Calculated properties

S1 Sb1 Sc1 Te2 (Cm, monoclinic)
functional: GGA-PBEsol
atomic volume: 27.6 Å³/atom